| Formula | Symmetry | Theory | Remark | Result |
|---|---|---|---|---|
| tetragonal Ba3Mo2O7 | I4/mmm, #139 | PET-OMAD-S (machine-learned potential) | - | elastic stiffness c44 53.28 GPa |
| cubic Ag3YBr6 | Fm-3m, #225 | MACE-MPA-0 (machine-learned potential) | without LO-TO splitting | ω_max(Γ) 200 1/cm |
| trigonal WSi3C4 | P3m1, #156 | LDA | doubtful: it includes the strain energy of another functional's geometry | E_form 0.05 eV atom⁻¹ |
| hexagonal ScGa3C3 | P63/mmc, #194 | PET-OMat-S (machine-learned potential) | - | E_form 0.08 eV atom⁻¹ |